{"formula": "Ba8InGaSb6O24", "sg": "I-4m2", "xc": "perturbation theory for the dielectric response (r2SCAN)", "ε∞ (polaron model input)": 5.84}
{"formula": "Ga1 In1 O4 Sr1", "sg": "Pnma", "xc": "DFT (r2SCAN)", "ε∞ (polaron model input)": 4.15, "static dielectric constant used in the polaron calculation": 14.2, "saturation drift velocity vs in the textbook approximation [10⁵ m/s]": 1.68}